1. α-cristobalite SiO2(101) with 4.9 single silanols per nm², N atom (in C7H12HfNO2; bonded to 2 C and Hf; accepting an H bond from O) of the adsorbed product of the step O-Hf(C5H5)(NMe2)2* + H2O2 → O-Hf(C5H5)(NMe2)(OOH)* + HNMe2 (earlier: HfCp(NMe2)3 binds at O-H and loses NMe2 as HNMe2), coverage 0.61 per nm²: PBEsol ΔSCF on r2SCAN+rVV10 geometries (remark: not checked against measurements; the product may have lower forms) N 1s CLS referenced to N bonded to 2 C and Hf in free CpHf(NMe2)3, average of 3 like atoms 0.33 eV